Computed values

crystal; space group; system; method; remark; result
diamond-cubic Ge; Fd-3m; Pt on Ge's site, in its lowest form at each charge; DD-r²SCAN; -; "P_min (q = +1, EF at VBM), lowest principal value of the elastic dipole tensor Pij (P > 0 for expansion) -3.2 eV; elastic dipole tensor, middle principal component, q = +1, EF at VBM, positive if the defect expands the lattice -2.3 eV; P1 in the +1 charge state for EF = Ev (elastic dipole principal values ordered P1 ≥ P2 ≥ P3, positive for dilatation of the crystal) 5.0 eV"
uncovered (110) face of molybdenum; -; "surface Mo atom (bonded to 10 Mo, and to 2 C of the adsorbate; level with the adsorbate-free surface's top heavy atom; one of 2 alike) beside intact adsorbed HfCp(NMe2)3, surface concentration Γ = 0.89 nm⁻²"; r²SCAN ΔSCF on r²SCAN+rVV10 geometries; "its lab check passed, but had no case like this; partly dissociated, with a bond stretched by over 18%"; "BE(Mo 3d5/2) relative to the Fermi edge with single-line experimental calibration 227.60 eV; Mo 3d5/2 relative binding energy (substrate line set to zero) -0.30 eV; initial-state contribution to the Mo 3d5/2 core-level shift relative to the substrate peak -0.26 eV; final-state (screening) contribution to the Mo 3d5/2 binding energy shift from the substrate line -0.04 eV"
reaction Ru(MeCp)2* → Ru(cyclo[C(CH2)CHCHCHCH])(MeCp)* + H* on Ru(0001) precovered with 7.5 O per nm²; -; periodic surface cell of 1.59 square nanometres; rev-vdW-DF2; "this method missed its lab check on clean surfaces' barriers; the barrier may be too high, as the path starts above the reactants' lowest state"; "transition-state energy relative to the adsorbed reactant 0.85 eV; coverage-induced shift of the transition-state energy from its clean-surface value, both relative to the gas phase 0.33 eV"
iridium; Fm-3m; (111) cleavage with Ru replacing Ir atoms at the fracture plane, ruthenium sheet concentration 3.91/nm², equivalent to 1 in every 4 primitive planar cells, neutral supercell, split at an interlayer distance of 2.22 Å and then relaxed, Ru on the exposed face; r²SCAN; may be of another magnetic state; "QTAIM atomic charge q(Ru) 0.30 e; shortest Ru-Ir interatomic distance 2.647 Å; height h_Ru above the highest host surface atom -0.01 Å"
aq. reaction producing SiF4 + SiH3(OH) from HF + SiF3(SiH2OH); -; pure water as a continuum only, non-dissociated solutes at 1 mol/L; DLPNO-CCSD(T)/CBS//B3LYP-D4 plus ωB97M-V/SMD solvation; "checked against only a few measurements; the continuum hydrates HF too weakly"; ΔrG(25 °C) -144.5 kJ/mol
hydroxyl-covered monoclinic HfO2(001) with a bridging OH density of 7.6 × 10¹⁴ cm⁻²; -; "surface Hf atom (bonded to 6 O, and to F of the adsorbate; 1.0 Å below the adsorbate-free surface's top heavy atom) beside reacted ClF3 (split into ClF2 (on Hf and O) and F (on Hf)), surface concentration Γ = 0.95 nm⁻²"; PBEsol ΔSCF on r²SCAN+rVV10 geometries; "its lab check passed, but had no case like this; its calibration, in a metal, may not carry over; other products may be lower; less sure for a transition metal in a compound"; Hf 4f7/2 BE (vs. E_vac of the adsorbate-free surface, one-point calibration to experiment) 20.87 eV
non-crystalline Ta3N5; -; reaction Ta-N + H2 → Ta-H + H-N of one molecule with one Ta-N bond, one typical reaction site, bond length 2.15 Å, first shell of the attacked Ta: 6 N, of the leaving N: 4 Ta at 77°, 103° and 163° to the bond; r²SCAN+rVV10; "not checked against measurements; a learned potential made the glass; other bonds change too; the search is unsure in glasses with a metal"; E(pre-reaction complex) − E(empty glass) − E(free molecule) 1.62 eV
excess fluorine atom in a-Ru70Ta30; -; in one cell, at the most stable site, with nearby atoms Ta 2.08, Ta 2.10, Ru 2.33, Ru 2.35 Å away; r²SCAN; a learned potential made the glass; "lowest of the three normal-mode frequencies of fluorine in a rigid host 152 cm-1; second-highest of the three vibrational frequencies of F in the frozen host 292 cm-1; vibration frequency of the stiffest of the three fluorine modes in a static host 429 cm-1"
diamond (carbon); -; W at a substitutional site (W(C)), charge -1, spin 1/2, about D2d symmetry, nucleus: C with 4 C at 1.53 to 1.55 Å, 4.38 Å from the atom with the most spin, mean of 4 alike; r²SCAN on HSE06 geometries; -; site spin magnetisation (Voronoi-cell integration) 0.001 electrons
SiH3SiH2/NbSi2(10-12) (Si termination, CH3 precoverage 7.8 nm⁻²); -; periodic surface cell of 1.53 square nanometres; optB88-vdW//rev-vdW-DF2; "the same calculation in rev-vdW-DF2 missed its lab check on clean surfaces; the surface itself rearranges; the layer rearranges into a higher form than its reference, and a lower one may exist; may include a further rebuilding of the surface"; E_f (vs. SiH4(g), H2(g)) -0.24 eV
amorphous 3:2:1 indium-gallium-zinc oxide; -; Ga atom (bonded to 4 O at 1.84 to 1.88 Å), pristine, quenched model 5; LAK on r²SCAN geometries; "such values missed their lab check; a learned potential made the glass"; ⁷¹Ga quadrupole coupling C_Q (eQV_zz/h) 10.0 MHz
silicon carbide; F-43m; Al_i at the Si core of the Lomer edge dislocation, Burgers vector 1/2⟨110⟩, line along ⟨110⟩, glide plane (001), core structure: 5/7 ring, one defect per 12.3 Å of line; HSE06 on r²SCAN geometries; "not checked against measurements; the crystal between the cell's cores is strongly sheared"; "equilibrium charge state q at the dislocation core for EF = E_VBM + Eg/2 1 e; ground-state charge of the defect in bulk material away from the dislocation, EF at the middle of the band gap 3 e; (+3/+1) transition level above the bulk valence band maximum for the defect at the dislocation core 1.11 eV; (+1/0) transition level above the bulk valence band maximum for the defect at the dislocation core 1.68 eV; (0/-1) transition level above the bulk valence band maximum for the defect at the dislocation core 2.06 eV"
Ta at the Σ7 (321)[-111] symmetric tilt grain boundary in fcc Rh; -; one solute atom per 0.81 nm²; RPBE; the same calculation in r2SCAN missed its lab check; impurity segregation energy from substitutional solution in bulk rhodium, energetically most favourable site (negative if bound) -0.05 eV
amorphous In-Ga oxide (In:Ga = 1:1); -; "O atom (bonded to 2 In and 1 Ga; 2.67 Å from the defect) at an O vacancy holding two H (charge +2; as one H on metal and a hydroxyl; the missing O was bonded to 3 In and 1 Ga; nearest metals In at 2.0 Å, In at 2.2 Å, Ga at 2.4 Å, In at 2.8 Å and In at 3.8 Å)"; r²SCAN; "not checked against measurements; a learned potential made the glass; without the cell's charged background, about 0.2 eV higher per unit of positive charge; with the core hole its sign may differ"; "initial-state chemical shift of the O 1s binding energy from its mean in the defect-free film 0.21 eV; defect-induced initial-state shift in the O 1s binding energy of the same atom 0.02 eV"
oxidation of the Ge–H bond in the Ge cluster model GeH2(GeH3)-H by H2SO5 in aqueous solution; -; 1 mol dm⁻³ preassociated etchant, 3 further water molecules treated explicitly, oxidation in one elementary step; ωB97M-V/C-PCM//B3LYP-D4; this method missed its lab check; "Gibbs energy change ΔG for forming the prereaction complex from the separated reactants at 25 °C 36.0 kJ/mol; ΔG(separated reactants → product complex) at 25 °C -358.3 kJ/mol"
clean anatase TiO2(101); -; etch step NF3(g) → F (on 1 Ti) + F (on 2 Ti) + NF (on 1 O), which frees NOF, with the surface's Ti-O and Ti-O parted (NF3 breaking its N-F bond), in-plane supercell area: 1.16 nm2; ωB97M-V//r²SCAN+rVV10; not checked against measurements; "energy barrier from the adsorbed state 1.18 eV; relative energy of the transition state, with the separated reactants as zero 0.75 eV; reverse activation barrier, Ea,rev 4.63 eV; overall barrier (largest rise from any state to a later one) 1.18 eV"
tantalum nitride; P-62m; bound Ar–vacancy pair, with the vacancy on the N site,; r²SCAN+rVV10 on rescaled r²SCAN geometries; "not checked against measurements; the small cell strains the interstitial, raising its energy"; "log₁₀ cv for 50% Ar trapping at 100 °C (cv in vacancies per host atom) -29.7; log₁₀ cv for 50% Ar trapping at 400 °C (cv in vacancies per host atom) -16.8; log₁₀ cv for 50% Ar trapping at 800 °C (cv in vacancies per host atom) -10.8"
tetragonal P42/nmc Hf0.5Zr0.5O2 with Ba substituting 6.25% of the cation sites and charge-compensating vacancies on 3.12% of the O sites; -; lattice-matched to the polar phase's (001) plane under 0% biaxial strain, own minimum-energy orientation, cation disorder from a single Hf15Zr15Ba2O62 SQS; HSE06 on r²SCAN+rVV10 geometries; "the same calculation in r2SCAN+rVV10 missed its lab check; the tetragonal cell is distorted, and is tetragonal only on average"; energy difference from the polar Pca2_1 film, E − E_film(Pca2_1) 8.9 meV per formula unit
wet-chemical scission of the organosilicate low-k model compound Si(OSiH3)2(OH)–CH3 at its Si–C bond by F⁻ plus NH4⁺ in aqueous medium; -; 3 more waters included explicitly, 1 mol dm⁻³ etchant with its components already associated, proceeds directly with no adduct; LC-ωPBE-D3(BJ)/SMD//B3LYP-D4; "this method missed its lab check; the change with temperature is unreliable"; base-10 logarithm of the per-bond Eyring rate in s⁻¹ at 80 °C and a pre-associated etchant concentration of 1 mol L⁻¹ -16.0
In(OH)2(H2O)–SbH2 + H2O (aqueous In–Sb cleavage, InSb cluster model); -; hydrolytic cleavage in neat water with 3 additional explicit waters; ωB97M-V/C-PCM//B3LYP-D4; "this method missed its lab check; B3LYP-D4 and ωB97M-V disagree, so the saddle may be misplaced; the metal has fewer neighbors than in many solids, so may react far more easily than its film; the metal may hold too few waters; ωB97M-V's barriers on metals are below measured ones"; "largest free energy barrier at 25 °C measured from the reactants or any preceding minimum 119.8 kJ/mol; log10 of the Eyring rate constant per bond (s⁻¹) in pure water at 25 °C -8.2"
reactant complex of the gas-phase abstraction Pt(acac)2 + CH3 → Pt(CH3C(O)CHC(CH2)O)(acac) + CH4; -; "doublet; acac: acetylacetonate"; ωB97M-V//ωB97X-D3(BJ); not checked against measurements; relative enthalpy at 298 K (vs. separated reactants) -5.4 kJ/mol
wurtzite GaN containing 33.3 at.% gadolinium relative to total cations; -; (0001) thin film, +2% epitaxial strain, one Ga32Gd16N48 SQS supercell, lowest unconstrained path found for ferroelectric switching of 48 f.u.; r²SCAN; not checked against measurements; activation barrier for ferroelectric switching 45.4 meV per formula unit
c-indium(III) oxide; -; substitutional Ir impurity at the In site (Ir(In)), charge +3, spin 3/2, on the In site with 6 O at a mean 2.18 Å, about S6 symmetry, nucleus: In with 6 O at 2.12 to 2.26 Å, 6.12 Å from the atom with the most spin, mean of 6 alike; DD-PBE0 on HSE06 geometries; the isotropic part lacks core polarization; "A_iso(¹¹⁵In) -2.01 MHz; b(¹¹⁵In) (A∥ = a + 2b) 0.11 MHz"
Sc-P co-doped m-HfO2 (P21/c), 3.12 cat% Sc and 3.12 cat% P; -; stress-free, Hf30ScPO64 SQS supercell, one configuration; r²SCAN+rVV10; -; "β 99.1 deg; volume/cation 34.54 Å³"
initially clean Ta(110) after adsorption of 3.3 Cl atoms per nm²; -; reaction HCl(g) → Cl(surface) + 1/2 H2(g), in-plane supercell area: 0.92 nm2; r²SCAN+rVV10; this method missed its lab check; average ΔE of reaction over the coverage range from zero to the present coverage -2.84 eV
tetragonal rutile tin dioxide; -; substitutional Mn impurity at the Sn site (Mn(Sn)), charge +1, spin 2, about C2v symmetry, nucleus: Sn with 6 O at 2.02 to 2.25 Å, 3.94 Å from the atom with the most spin, mean of 2 alike; HSE06; -; "site spin magnetisation (Voronoi-cell integration) -0.005 electrons; s contribution to the site's PAW-sphere spin magnetisation -0.002 electrons; p-orbital spin population in the atom's PAW sphere -0.005 electrons; d contribution to the site's PAW-sphere spin magnetisation -0.003 electrons; atomic f spin population ρf (PAW sphere) 0.001 electrons"
m-zirconium dioxide; -; Ta–H complex (Ta(Zr)–H(i)), charge +1, spin 1/2, about C1 symmetry, nucleus: Zr with 7 O at 2.05 to 2.28 Å, 3.43 Å from the atom with the most spin; r²SCAN on HSE06 geometries; this charge is never the stable one; site spin magnetisation (Voronoi-cell integration) 0.008 electrons
amorphous 1:1:4 indium-gallium-zinc oxide; -; "O atom (bonded to 1 In and 2 Zn; to 1 In and 3 Zn without the defect; 2.88 Å from the defect) at an O vacancy holding one H (charge -1; as H on metal; the missing O was bonded to 1 In and 3 Zn; nearest metals Zn at 1.7 Å, Zn at 1.9 Å, Zn at 2.0 Å, In at 2.4 Å and Zn at 3.6 Å)"; HSE06 on r²SCAN geometries; "such values missed their lab check; a learned potential made the glass; it may ionize in a larger cell; metals trap two of the electrons, and in HSE06 such forms are almost never as stable as charge +1; includes a lasting rearrangement of the glass; the sign means little, as η is near 1"; ¹⁷O NMR quadrupolar coupling parameter C_Q 5.61 MHz
bare GaN(11-20); -; "reaction B(C2H5)3(g) → B(C2H5)2* + C2H5* (dissociative adsorption; B(C2H5)2 goes to the N atom and C2H5 to the Ga atom) at two bonded surface atoms (bare Ga and bare N), computational cell spanning 1.14 nm^2"; HSE06-D3(BJ)//r²SCAN+rVV10; r2SCAN+rVV10 missed its lab check on barriers; "reaction barrier with respect to the adsorbed initial state 0.44 eV; energy of the activated complex with the isolated reactants taken as zero -1.54 eV; activation energy of the backward reaction 1.08 eV; overall energy barrier (largest rise from any state to a subsequent one) 0.44 eV"
Ti; P63/mmc; interstitial Fe; optB86b-vdW on r²SCAN geometries; not checked against measurements; heat of solution of Fe from bulk iron 0.98 eV
oxygen vacancy near the a-HfO2/a-SiO2 interface (model 2); -; 1.2 Å into the amorphous SiO2 from interface 1, total charge 0, reaction: Si-Si + HF → Si-F + H-Si; r²SCAN; "one path at one site in one model; an end point may not be fully relaxed; may include a change elsewhere in the stack; the products have a lower arrangement; not checked against measurements"; reverse energy barrier 1.99 eV
V_O near the interface of amorphous SiO2 deposited on monolayer MoS2; -; 3.5 Å from interface 2 in a-SiO2, coordinated by 2 Si; r²SCAN+rVV10; "one site in one model; a metastable level in HSE06; includes a wider rearrangement of the stack; not converged with the cell's size; the same calculation in HSE06 missed its lab check"; CTL (+2/+1) referenced to the VBM of single-layer MoS2 0.38 eV